Crystal	Space group	System	Functional	Remark	Result
Suzuki phase Li₆MgF₈	-	neutral F-site vacancy (V_F) (5-fold site), periodic cell with 30 atoms	revPBE	-	total spin moment ms of the cell 1 μ_B; maximum site-projected spin moment 0.280 μ_B
Mg₅Se₂Te₃	C2/m, #12	neutral Te-site vacancy (V_Te) (site 2 of 2), periodic cell with 40 atoms	mBJ	doubtful	total spin moment ms of the cell 0.000 μ_B
HfSn₂S₅Se	P3m1, #156	Sb substitutional on S (Sb_S) (site 1 of 5), 5% Sb doping	HSE06	doubtful	total spin moment ms of the cell 0.000 μ_B; maximum site-projected spin moment 0.000 μ_B
WMoS₃Te	P3m1, #156	neutral S-site vacancy (V_S) (site 6 of 6), periodic cell with 48 atoms	LAK	doubtful	total spin moment ms of the cell 0.393 μ_B; maximum site-projected spin moment 0.112 μ_B
Al₂PAs	R3m, #160	neutral Al-site vacancy (V_Al) (next to 1 As and 3 P), biaxially strained by -1% in the (0001) plane ({111} in cubic notation), cell of 28 atoms	GGA-PBEsol	doubtful: the moment doesn't fit the electron count, so bands are partly filled on this k-mesh	total spin moment ms of the cell 1.663 μ_B; maximum site-projected spin moment 0.141 μ_B
ScInAl2O6	R3	neutral In vacancy, 40-atom cell	GGA-PBE	-	total spin moment ms of the cell 3 μ_B; maximum site-projected spin moment 0.444 μ_B
Ga₄Al₃Sb₇	R3m, #160	neutral Sb-on-Ga antisite defect (Sb_Ga) (site 4 of 4), periodic cell with 42 atoms	GGA-PBEsol	doubtful: it relaxed to a cell whose proportions differ from the given one's by over 8%	total spin moment ms of the cell 0.303 μ_B; maximum site-projected spin moment 0.024 μ_B
AlN	F4̄3m, #216	neutral Al-site vacancy (V_Al), periodic cell with 32 atoms	GGA-PBE	-	total spin moment ms of the cell 3 μ_B; maximum site-projected spin moment 0.424 μ_B
CuCrS₂	R3m, #160	Br substitutional on S (Br_S) (6-fold site), 1-in-14 replacement	LDA	doubtful: the moment doesn't fit the electron count, so bands are partly filled on this k-mesh	total spin moment ms of the cell 21.74 μ_B; maximum site-projected spin moment 3.305 μ_B
ScZnInO₄	R3m, #160	Au substitutional on Zn (Au_Zn), 1-in-4 replacement	GGA-PBEsol	-	total spin moment ms of the cell 1 μ_B; maximum site-projected spin moment 0.301 μ_B
CdInGaSe₄	I4̄, #82	Sn substitutional on Ga (Sn_Ga), 1-in-5 replacement	r²SCAN	doubtful: the moment doesn't fit the electron count, so bands are partly filled on this k-mesh	total spin moment ms of the cell 0.750 μ_B; maximum site-projected spin moment 0.110 μ_B
Al4PAs2Sb	R3m	neutral Al-on-Sb antisite, 32-atom cell	HSE06	doubtful	total spin moment ms of the cell 0.500 μ_B; maximum site-projected spin moment 0.048 μ_B
Y₂InN₃	Immm, #71	neutral Y-site vacancy (V_Y), periodic cell with 30 atoms	WC	doubtful	total spin moment ms of the cell 2.909 μ_B
GaAl₂N₃	Cm, #8	Pb substitutional on Al (Pb_Al) (site 4 of 4), 1-in-12 replacement	GGA-PBEsol	-	total spin moment ms of the cell 0.924 μ_B; maximum site-projected spin moment 0.152 μ_B
InGaP2	P3m1	neutral In vacancy, 36-atom cell	PBEsol+D3	doubtful	total spin moment ms of the cell 0.250 μ_B; maximum site-projected spin moment 0.114 μ_B
TiSi₃C₄	Pmm2, #25	neutral Si-site vacancy (V_Si) (site 2 of 2), periodic cell with 32 atoms	GGA-PBE	-	total spin moment ms of the cell 2 μ_B; maximum site-projected spin moment 0.759 μ_B
Ga4TeSe2S	P3m1	neutral S-on-Ga antisite (site 3 of 4), 32-atom cell	PBE+D3	doubtful: the moment doesn't fit the electron count, so bands are partly filled on this k-mesh	total spin moment ms of the cell 0.882 μ_B; maximum site-projected spin moment 0.277 μ_B
Sr₂Ta₂O₇	Fd3̄m, #227	neutral Sr-site vacancy (V_Sr), periodic cell with 44 atoms	GGA-PBE	-	total spin moment ms of the cell 2 μ_B; maximum site-projected spin moment 0.579 μ_B
GaAl4As3Sb2	Cm	Sn substituting for Al (site 4 of 4), 1 in 12	LDA	doubtful	total spin moment ms of the cell 0.080 μ_B; maximum site-projected spin moment 0.014 μ_B
HfZrBr₈	P2, #3	neutral Br-site vacancy (V_Br) (site 2 of 4), periodic cell with 30 atoms	PBE+D3(BJ)	-	total spin moment ms of the cell 1 μ_B; maximum site-projected spin moment 0.328 μ_B
antifluorite Li₂Te	-	As substitutional on Te (As_Te), 25% As doping	GGA-PBE	doubtful: the moment doesn't fit the electron count, so bands are partly filled on this k-mesh	total spin moment ms of the cell 0.531 μ_B; maximum site-projected spin moment 0.203 μ_B
Li₂TaNbO₆	R3, #146	neutral Li-site vacancy (V_Li) (site 1 of 2), periodic cell with 40 atoms	GGA-PBEsol	-	total spin moment ms of the cell 1 μ_B; maximum site-projected spin moment 0.081 μ_B
Ge₅SiN₈	I4̄, #82	Ga substitutional on Ge (Ga_Ge) (site 2 of 2), 1-in-10 replacement	GGA-PBEsol	-	total spin moment ms of the cell 0.999 μ_B; maximum site-projected spin moment 0.085 μ_B
rhombohedral BiFeO₃	-	neutral Fe-site vacancy (V_Fe), periodic cell with 30 atoms	GGA-PBE	-	total spin moment ms of the cell 0.000 μ_B; maximum site-projected spin moment 3.548 μ_B